Simulation summary

| crystal | space group | case | functional | surface formation energy [J m-2] |
|---|---|---|---|---|
| HfZrN2 | P-6m2 | (11-20) surface, 9.4 Å film | DFT-PBEsol | 2.8 |